Compound	Space group	Case	Functional	Remark	Result
trigonal SrAs2O6	P-31m	C dopant on an O site (CO), in the growth limit that most favours this defect	r2SCAN with HSE06 band edges	further charges may be stable	formation energy with Fermi level in mid gap 5.53 eV
tetragonal yttrium palladium arsenide (YPd5As)	P4/mmm	(1 0 1) slab, terminated by a half-occupied layer of Pd, with Pd and Pd beneath	r2SCAN meta-GGA	-	surface energy 1.4 J/m2
M'-dysprosium tantalate	-	(0 0 1) slab, O-terminated, with O and DyTa beneath	r2SCAN meta-GGA	4f levels left out	filled surface states above valence top 0.39 eV; tensile surface stress averaged over directions 3.2 N/m
orthorhombic silver platinum gallium oxide (AgPtGaO4)	Imma	(1 0 1) slab, Ag-terminated, with 3 O beneath, from the bulk band edges	r2SCAN meta-GGA	-	electron affinity 5.2 eV